Computed values

* BaLu2O4 (Pnma): r2SCAN crystallographic density D_x 8.79 g/cm3, formation energy with respect to competing phases -5 meV atom⁻¹, atomization energy per atom 6.69 eV atom⁻¹
* Fe2BeSi (I4/mmm): r2SCAN crystallographic density D_x 6.24 g/cm3, formation energy with respect to competing phases 73 meV atom⁻¹, atomization energy per atom 4.62 eV atom⁻¹, density of states at the Fermi energy 0.54 per eV per atom
* Ba₈InRh₇F₄₀ (P1̄, no. 2): r2SCAN crystallographic density D_x 5.55 g/cm3, formation energy with respect to competing phases 70 meV atom⁻¹, atomization energy per atom 4.55 eV atom⁻¹
* Hf₂AlSi₂ (Immm, no. 71): r2SCAN crystallographic density D_x 8.81 g/cm3, formation energy with respect to competing phases 15 meV atom⁻¹, atomization energy per atom 5.80 eV atom⁻¹, density of states at the Fermi energy 0.39 per eV per atom
* Ca₈Ge₇AsO₂₄ (P1̄, no. 2): PBEsol crystallographic density D_x 5.07 g/cm3, formation energy with respect to competing phases 80 meV atom⁻¹, density of states at the Fermi energy 0.10 per eV per atom
* Be₁₅GaSi₁₆As₃₂ (I4̄, no. 82): r2SCANh crystallographic density D_x 4.17 g/cm3, formation energy with respect to competing phases 20 meV atom⁻¹
* Cu3Ga (P63/mmc): r2SCAN crystallographic density D_x 8.91 g/cm3, formation energy with respect to competing phases -4 meV atom⁻¹, atomization energy per atom 3.74 eV atom⁻¹, density of states at the Fermi energy 0.30 per eV per atom
* AgIn2SbTe2 (I-4m2): r2SCAN crystallographic density D_x 5.73 g/cm3, formation energy with respect to competing phases 9 meV atom⁻¹, atomization energy per atom 2.78 eV atom⁻¹
* Cu₁₈MgSc₁₇O₃₆ (P3̄m1, no. 164): r2SCANh crystallographic density D_x 4.59 g/cm3, formation energy with respect to competing phases 12 meV atom⁻¹
* wurtz-kesterite Li₂ZnSnSe₄: r2SCAN crystallographic density D_x 4.28 g/cm3, formation energy with respect to competing phases -16 meV atom⁻¹, atomization energy per atom 3.20 eV atom⁻¹; vs lab value: density = 4.362 g/cm³ (monoclinic, calculated from X-ray cell)
* PrNi3Ge2 (C2/m): r2SCAN crystallographic density D_x 8.21 g/cm3, formation energy with respect to competing phases 15 meV atom⁻¹, density of states at the Fermi energy 0.51 per eV per atom
* Ag₁₆Cd₈RhSi₇O₃₂ (P1, no. 1): r2SCANh crystallographic density D_x 6.74 g/cm3, formation energy with respect to competing phases 83 meV atom⁻¹
* K₂BaOsO₆ (P2₁/c, no. 14), no spin: r2SCAN crystallographic density D_x 5.00 g/cm3, atomization energy per atom 4.67 eV atom⁻¹
* HfZr2Bi3 (Cmcm): r2SCAN crystallographic density D_x 10.90 g/cm3, formation energy with respect to competing phases -9 meV atom⁻¹, atomization energy per atom 4.51 eV atom⁻¹, density of states at the Fermi energy 0.58 per eV per atom
* Ca₆Mg₂Cd (P6̄2m, no. 189): r2SCAN+rVV10 crystallographic density D_x 2.11 g/cm3, formation energy with respect to competing phases 30 meV atom⁻¹, atomization energy per atom 2.12 eV atom⁻¹, density of states at the Fermi energy 0.87 per eV per atom
* Ta₁₆H (P4̄m2, no. 115), no spin: r2SCAN crystallographic density D_x 16.49 g/cm3, atomization energy per atom 7.65 eV atom⁻¹, density of states at the Fermi energy 1.10 per eV per atom
* Mn3CoSi (P213): r2SCAN crystallographic density D_x 6.76 g/cm3, formation energy with respect to competing phases 42 meV atom⁻¹, atomization energy per atom 4.10 eV atom⁻¹, density of states at the Fermi energy 0.50 per eV per atom
* K₄CdAs₂ (R3̄m, no. 166): r2SCAN crystallographic density D_x 2.59 g/cm3, formation energy with respect to competing phases -50 meV atom⁻¹, atomization energy per atom 2.02 eV atom⁻¹
* Li₂SbF₅ (Cm, no. 8): r2SCAN crystallographic density D_x 3.48 g/cm3, formation energy with respect to competing phases 24 meV atom⁻¹, atomization energy per atom 4.07 eV atom⁻¹
* Hf₂TiO₆ (P4₂/mnm, no. 136): r2SCAN+rVV10 crystallographic density D_x 7.87 g/cm3, formation energy with respect to competing phases 57 meV atom⁻¹, atomization energy per atom 7.58 eV atom⁻¹
* Zr3AlO (Cmcm): r2SCAN crystallographic density D_x 6.10 g/cm3, formation energy with respect to competing phases 3 meV atom⁻¹, atomization energy per atom 6.12 eV atom⁻¹, density of states at the Fermi energy 0.48 per eV per atom
* Ir₂MnGa (Fm3̄m, no. 225): r2SCAN crystallographic density D_x 15.25 g/cm3, formation energy with respect to competing phases -20 meV atom⁻¹, atomization energy per atom 5.56 eV atom⁻¹, density of states at the Fermi energy 0.28 per eV per atom
* CuIn₃P₂Te₂ (Fmm2, no. 42): r2SCAN crystallographic density D_x 5.40 g/cm3, formation energy with respect to competing phases 29 meV atom⁻¹, atomization energy per atom 3.14 eV atom⁻¹
* OsSi (Pm3̄m, no. 221): r2SCAN crystallographic density D_x 14.33 g/cm3, formation energy with respect to competing phases 30 meV atom⁻¹, atomization energy per atom 6.70 eV atom⁻¹, density of states at the Fermi energy 0.13 per eV per atom; vs lab value: density = 13.98 g/cm³ (CsCl type)
* Ag₂CdGeTe₂S₂ (C2, no. 5): r2SCAN crystallographic density D_x 5.52 g/cm3, formation energy with respect to competing phases 28 meV atom⁻¹, atomization energy per atom 2.94 eV atom⁻¹
* NaNb₈O₁₄ (Pbam, no. 55): r2SCAN crystallographic density D_x 5.84 g/cm3, formation energy with respect to competing phases 24 meV atom⁻¹, atomization energy per atom 6.66 eV atom⁻¹, density of states at the Fermi energy 0.17 per eV per atom
* Mg6NiO8 (Cmmm): r2SCAN crystallographic density D_x 3.85 g/cm3, formation energy with respect to competing phases 78 meV atom⁻¹, atomization energy per atom 5.04 eV atom⁻¹
* YMgNi4 (F-43m): r2SCAN crystallographic density D_x 6.90 g/cm3, formation energy with respect to competing phases -41 meV atom⁻¹, atomization energy per atom 4.41 eV atom⁻¹, density of states at the Fermi energy 0.60 per eV per atom
* K3TcN3 (P21/c): r2SCAN crystallographic density D_x 3.14 g/cm3, formation energy with respect to competing phases -173 meV atom⁻¹, atomization energy per atom 3.70 eV atom⁻¹
* Ba₂ZnUO₆ (Fm3̄m, no. 225): r2SCAN crystallographic density D_x 7.56 g/cm3, formation energy with respect to competing phases 5 meV atom⁻¹, atomization energy per atom 5.83 eV atom⁻¹
* ZrVGe (I4/mmm, no. 139): r2SCAN crystallographic density D_x 6.94 g/cm3, formation energy with respect to competing phases -87 meV atom⁻¹, atomization energy per atom 5.50 eV atom⁻¹, density of states at the Fermi energy 0.34 per eV per atom
* MnW₇Si₁₆O₄₈ (C2, no. 5): r2SCAN+U crystallographic density D_x 4.82 g/cm3, formation energy with respect to competing phases 95 meV atom⁻¹